First-principles data

diamond cubic elemental silicon, Al_Si-Pt_Si pair, total magnetic moment 1 μB for q = 0 and 0 μB for q = -1 by HSE06 (remark: the spin is unsure; such energies were too low in their lab check) => Eem for electron capture at q = 0 (vertical, if radiative) 0.34 eV, E_opt (vertical), electron photoionization to the conduction band from charge -1 0.67 eV, Eem for hole capture at q = -1 (vertical, if radiative) 0.47 eV, E_abs for hole photoemission to the valence band from q = 0 (vertical) 0.80 eV
In-Ga-Zn oxide (amorphous, 1:1:4 metal atomic ratio), H atom (neighbours Zn at 1.65 Å (which has 3 O), Zn at 1.89 Å (4 O); nearest O at 2.49 and 2.59 Å) at an O vacancy with one H 2.1 Å away (charge -1; as H on metal; the missing O was bonded to 1 Ga and 2 Zn; the metals nearest to the vacant site are Ga at 1.5 Å, Zn at 1.6 Å, Zn at 1.9 Å, Ga at 3.3 Å and Zn at 3.4 Å) by r2SCAN (remark: such values missed their lab check, which had only other elements; a learned potential made the glass; it may ionize in a larger cell; metals trap two of the electrons, and in HSE06 such forms are almost never as stable as charge +1) => ²H NMR quadrupolar coupling parameter C_Q 0.042 MHz, EFG tensor asymmetry 0.57
amorphous indium-gallium oxide (1:5 In:Ga), Ga atom (bonded to 4 O; to 5 O without the defect; 3.56 Å from the defect) at an O vacancy (charge 0; the missing O was bonded to 1 In and 2 Ga; nearest metals In at 1.4 Å, Ga at 1.5 Å, Ga at 2.5 Å, In at 3.4 Å and Ga at 3.6 Å) by r2SCAN (remark: not checked against measurements; a learned potential made the glass; with the core hole its sign may differ) => initial-state Ga 1s core-level shift (CLS) from the mean Ga binding energy in the defect-free film 0.19 eV, Ga 1s binding energy shift without final-state effects, relative to the same atom in the absence of the defect -0.05 eV
the reaction RuO(Cp)* → RuO* + (Cp)* on Ru(10-15) by harmonic transition-state theory on r²SCAN+rVV10//rev-vdW-DF2 (remark: the same calculation in rev-vdW-DF2 missed its lab check on barriers; an adsorbate's ring lies on the surface, and has nearly left its metal; the barrier may be too low, as DFT didn't follow the whole path) => 200 °C forward rate constant, log10(k/s⁻¹) 9.7, 300 °C forward rate constant, log10(k/s⁻¹) 10.3, 400 °C forward rate constant, log10(k/s⁻¹) 10.7
Cl-covered In0.5Ga0.5As(110) at a coverage of 16.5 Cl atoms/nm², starting from the clean surface, simulation cell with a 1.46 nm² cross-section parallel to the surface by RPBE//r²SCAN+rVV10 (remark: a rebuilt layer, which a real surface needn't reach; r2SCAN+rVV10 missed its lab check on level shifts; the alloy is an ordered stand-in) => vacuum potential energy step change from the unmodified surface, relative to the deep-slab potential 1.95 eV
Si–Ge oxidation reaction between HO2⁻ and the Si(GeH3)(OH)2–GeH3 molecular cluster model of SiGe in aqueous solution, 4 more waters included explicitly, 1 mol dm⁻³ etchant, oxidation proceeds stepwise by LC-ωPBE-D3(BJ)/SMD//B3LYP-D4 (remark: this method missed its lab check; the change with temperature is unreliable; ωB97M-V's barriers for Ge and SiGe are far above those from measured etch rates) => decadic logarithm of the Eyring–Polanyi rate per bond in s⁻¹ at 80 °C with etchant at 1 mol dm⁻³ 3.5
carborundum (SiC) [P63mc], P_Si at the Si core of the Frank partial bounding an intrinsic stacking fault, polytype 4H, Burgers vector b = 1/4[0001], line sense ⟨11-20⟩, fault lying in (0001), best core structure located, defects 12.3 Å apart along the core by r2SCAN (remark: this method missed its lab check in Si) => defect–dislocation interaction energy, attraction counted as positive, Fermi energy 0.57 eV above the valence band edge 0.77 eV, defect–dislocation interaction energy, attraction counted as positive, Fermi energy 1.74 eV above the valence band edge 1.39 eV
β-Si3N4(0001) with 6.0 NH2 and 6.0 NH per nm², band of the C-H stretch of CH2 bonded to C and N (the higher in wavenumber of 2 such; one mode per cell) at the reacting site before the step N-Hf(NH2)(NEtMe)2* + NH3 → N-Hf(NH2)2(NEtMe)* + HNEtMe (earlier: Hf(NEtMe)4 binds at N-H and loses NEtMe as HNEtMe, then NH3 replaces the grafted group's NEtMe with NH2, releasing HNEtMe), 1.5 nm² cell by rev-vdW-DF2 (remark: such values missed their lab check in r2SCAN+rVV10) => harmonic vibrational wavenumber ν̃ 2943 cm-1
hexagonal gallium(III) nitride, point defect Rh_i, charge 0, spin 1/2, about C1 symmetry, nucleus: Ga with 3 N at 1.87 to 2.23 Å and 1 Rh at 2.21 Å, 2.21 Å from the atom with the most spin by r²SCAN on HSE06 geometries => nuclear quadrupole coupling constant (NQCC) of gallium-69 76.4 MHz, site spin magnetisation (Voronoi-cell integration) 0.006 electrons
clean m-ZrO2(-111), reaction Ti(NMe2)4 → Ti(NMe2)3* + NMe2* (dissociative adsorption), calculated in a cell of 1.33 square nanometers by r²SCAN+rVV10 (remark: this method missed its lab check on barriers; a higher saddle may lie on the way) => transition-state energy above the adsorbed reactants 0.82 eV, ΔETS (vs. separated reactants) -2.22 eV, reverse activation energy 0.03 eV, overall ΔE‡ (greatest rise from any state to any that follows it) 0.82 eV
In-Ga-Zn oxide (amorphous, 1:3:6 metal atomic ratio), O atom (neighbours Zn at 1.91 Å (which has 4 O), In at 2.09 Å (5 O), In at 2.10 Å (5 O); 1.72 Å from the defect) at an O vacancy (charge +2; the missing O was bonded to 3 In and 1 Zn; nearest metals Zn at 2.4 Å, In at 2.4 Å, In at 2.5 Å, In at 2.7 Å and In at 2.9 Å), 1 eV line broadening, absolute energy scale set by the measured peak of ZnO by r²SCAN with a full core hole (remark: such values missed their lab check; a learned potential made the glass; includes a lasting rearrangement of the glass) => rising-edge energy at 0.25 Mb in the O K-edge absorption spectrum 531.30 eV, center of mass of the O K-edge XAS spectrum between 528 and 548 eV 538.53 eV, X-ray absorption peak energy Ep (O K edge, 1st of 3 peaks) 533.4 eV, photon energy of O K-edge absorption peak 2 of 3 539.0 eV, O K-edge XAS peak energy E_peak (3rd of 3) 541.1 eV
(001)-oriented monoclinic HfO2 after surface hydroxylation (7.6 × 10¹⁴ OH/cm² in bridging sites), N atom (in C11H24HfN3; bonded to H, 2 C and Hf; donating an H bond to O) of reacted HfCp(NMe2)3 (turned into C11H24HfN3 (with H from the slab, on Hf and O)), areal coverage of 0.95 per square nanometer by HSE06 ΔSCF on r²SCAN+rVV10 geometries (remark: its lab check passed, but had no case like this; other products may be lower) => N 1s binding energy (referenced to the vacuum level of the adsorbate-free surface, calibrated to one measured line) 405.05 eV